Compound; Symmetry; Case; Functional; Remark; Result
a-InZnO (In:Zn = 1:5); -; "Zn atom (with a share of the trapped electrons; neighbours O at 1.89, 1.98 and 2.06 Å; nearest metal Zn at 2.46 Å; 2.44 Å from the defect) at interstitial H (charge -1; as a hydroxyl; nearest metals Zn at 2.4 Å, Zn at 2.5 Å, Zn at 2.5 Å, Zn at 2.5 Å and Zn at 2.6 Å)"; HSE06 on r²SCAN geometries; "such values missed their lab check; a learned potential made the glass; it may ionize in a larger cell; metals trap two of the electrons, and in HSE06 such forms are almost never as stable as charge +1; the sign means little, as η is near 1"; "quadrupole coupling C_Q of ⁶⁷Zn 25.0 MHz; field-gradient asymmetry η 0.87"
polar Pca2₁ phase of ZrO2 with 18.8 cat.% Cr and compensating vacancies on 4.69% of O sites; -; fully relaxed, single Zr26Cr6O61 SQS; r²SCAN+rVV10; "not checked against measurements; the polar phase is strongly distorted"; mean optical permittivity 5.14
an O vacancy with 2 N in place of 2 O beside it near the interface of amorphous SiO2 on amorphous InGaZnO4; -; 1.3 Å into the amorphous InGaZnO4 from interface 1; HISS; "one site in one model; shallow levels aren't counted; a nearby site is lower; a lower state of another sort isn't counted; includes a wider rearrangement of the stack"; "stable charge with the Fermi level at the VBM of amorphous InGaZnO4 4 e; stable charge with the Fermi level at the CBM of amorphous InGaZnO4 0.00 e"
titanium (Ti); P6_3/mmc; N_i migration, along [001], the fastest diffusion direction, p(NH3) = p(H2) = 1 bar, assuming a dilute solution and no compound formation; r²SCAN+rVV10 + harmonic transition-state theory on rescaled r²SCAN geometries and vibrations; "the same calculation in r2SCAN missed its lab check on diffusivities; beyond the dilute limit, so only a formal value"; "log10 of the permeability in atoms/(m s) (100 °C) 40.2; log10 of the permeability in atoms/(m s) (400 °C) 33.0; log10 of the permeability in atoms/(m s) (800 °C) 29.9"
hydroxylated m-ZrO2(-111) (4.5 bridging OH nm⁻²); -; reaction OH* + MeSO3H → O3SMe* + H2O (surface group's replacement), lateral cell area of 1.33 nm²; r²SCAN+rVV10; -; zero-point correction to the adsorption energy before reaction -0.02 eV
α-cristobalite SiO2(101) slab with single (Q3) silanols at a coverage of 4.9 nm⁻²; -; "C atom (in C5H13OSi; bonded to H, O and 2 C) of the adsorbed product of the step O-SiMe2(NMe2)* + iPrOH → O-SiMe2(OiPr)* + HNMe2 (earlier: SiMe2(NMe2)2 binds at O-H and loses NMe2 as HNMe2), θ = 0.61 nm⁻²"; PBEsol ΔSCF on r²SCAN+rVV10 geometries; "not checked against measurements; the product may have lower forms"; core-level C 1s binding-energy shift (relative to C bonded to H, O and 2 C in gaseous iPrOH) 0.30 eV
nitrogen substituting for oxygen in amorphous indium gallium oxide with In:Ga = 1:1; -; at an O site originally bonded to Ga at 1.82 Å, In at 2.03 Å, Ga at 2.11 Å; HSE06 (relaxed in HSE06); "a learned potential made the glass; not checked against measurements, and a related check on crystals missed; the RPA puts such levels lower in energy; one site in one model; includes a lasting rearrangement of the glass"; transition level below conduction band (+1/-1) 0.76 eV
Si–Hf pair (neutral atoms, isolated); -; lowest electronic state found, head-on collision, vs. center-of-mass energy; scalar-relativistic MP2; "not checked against measurements; lacks spin-orbit coupling, which matters here; less sure, as one determinant describes the pair poorly"; "distance of closest approach (at 1 eV) 1.798 Å; distance of closest approach (at 3 eV) 1.711 Å; distance of closest approach (at 10 eV) 1.531 Å"
pentamolybdenum trisilicide (Mo5Si3); I4/mcm; silicon-on-molybdenum antisite, Mo site, Wyckoff 4b; LAK + defect scattering theory; not checked against measurements; residual resistivity in the dilute limit (averaged over directions) 26.5 μΩ cm per at.%
Al0.75Sc0.25N (wurtzite), O content 6.25% of anion sites, compensating cation vacancies 2.08% of cation sites; -; (0001) layer biaxially strained by +3%, one Al35Sc12N45O3 quasirandom cell, no configurational averaging; DFT (LDA); the same calculation in r2SCAN+rVV10 missed its lab check; "optical permittivity perpendicular to c 5.07; optical permittivity along c 5.32"
monoclinic (P21/c) Hf0.5Zr0.5O2 with Al on 6.25% of the cation sites, compensating vacancies on 1.56% of the O sites and uncompensated vacancies on 1.56% of the O sites; -; stress-free, one quasi-random Hf15Zr15Al2O62 cell; r²SCAN+rVV10; not checked against measurements; "Hill bulk modulus 168 GPa; Hill shear modulus 89 GPa"
CH3CHO/RuAl(100) (Al-terminated); -; -; rev-vdW-DF2; this method missed its lab check on binding energies; "harmonic free energy of adsorption at 10 Pa (200 °C) -0.36 eV; harmonic free energy of adsorption at 10 Pa (300 °C) -0.09 eV; harmonic free energy of adsorption at 10 Pa (400 °C) 0.18 eV"
dissociative electron attachment to gas-phase C2F5Cl forming CF3⁻ and CF2Cl; -; parent molecule: chloropentafluoroethane; r²SCAN-D4//ωB97X-D3(BJ); not checked against measurements; thermochemical threshold energy at 0 K 2.09 eV
NH2/H-terminated AlN(10-10) (one NH2 per surface Al, one H per surface N); -; "reaction N-AlMe(OiPr)* + N → N-AlMe(OCMe2)* + NH (hydrogen abstraction by a radical; following N-H* + AlMe2(OiPr) → N-AlMe(OiPr)* + CH4; the grafted Al is bonded to one N and one NH2 of the surface), lateral cell size 0.93 nm²"; HSE06-D3(BJ)//r²SCAN+rVV10; -; "calculated gap of the thin slab with its surface states (before the step) 4.92 eV; highest occupied level of the slab (before the step, relative to vacuum) -5.89 eV; lowest unoccupied level of the slab (before the step, relative to vacuum) -0.97 eV; calculated gap of the thin slab with its surface states (at the transition state) 2.74 eV; calculated gap of the thin slab with its surface states (after the step, with any gaseous product gone) 2.82 eV; highest occupied level of the slab (after the step, with any gaseous product gone, relative to vacuum) -3.98 eV"
bixbyite In2O3; Ia-3; Cu on In's site, S6-symmetric In site, charge +2, no free-carrier scattering, 1e20 defects/cm³; r²SCAN + T-matrix and Boltzmann transport; "this method missed its lab check on dopants that give free carriers; the defect's scattering is probably a little low; sensitive to a small gap between the defect's levels"; "mean phonon-defect scattering rate (0.5 THz) 0.062 ns⁻¹; mean phonon-defect scattering rate (1 THz) 0.77 ns⁻¹; mean phonon-defect scattering rate (1.5 THz) 2.9 ns⁻¹; mean phonon-defect scattering rate (2 THz) 7.1 ns⁻¹; mean phonon-defect scattering rate (3 THz) 40 ns⁻¹; mean phonon-defect scattering rate (4 THz) 62 ns⁻¹"
clean Si(001)-2×1; -; "reaction BH3(g) → BH2* + H* (dissociative adsorption; BH2 goes to the As atom and H to the Si atom) at the two atoms of one dimer (bare Si and bare As), 2.36 nm² cell"; rev-vdW-DF2//r²SCAN+rVV10; "r2SCAN+rVV10 missed its lab check on barriers; a barrierless path may exist; a higher saddle may lie on the way; the adsorbed state is at another site; the saddle may be that of another motion"; activation barrier (from the adsorbed state) 1.05 eV